When Co₂AsO₃(AsO₄) [P1, No. 1] is calculated with r²SCAN+U, the density is 4.35 g cm⁻³.
We ran DFT-r2SCAN on Sr₄MnO₅ [Cmcm, No. 63] and found that its density is 4.96 g cm⁻³, its decomposition energy ΔEd (compound minus competing phases) is 52 meV per atom, its crystal binding energy relative to isolated atoms is 5.20 eV atom⁻¹ and its electronic density of states at the Fermi level N(EF) is 0.06 per eV per atom.
When NiFeVO₅ [C2/c, No. 15] is calculated with DFT-r2SCAN, the density is 4.31 g cm⁻³ and the crystal binding energy relative to isolated atoms is 5.44 eV atom⁻¹.
When LaMnPN [P4/nmm, No. 129] is calculated with DFT-r2SCAN, the density is 6.62 g cm⁻³, the decomposition energy ΔEd (compound minus competing phases) is 16 meV per atom, the crystal binding energy relative to isolated atoms is 5.07 eV atom⁻¹ and the electronic density of states at the Fermi level N(EF) is 0.12 per eV per atom.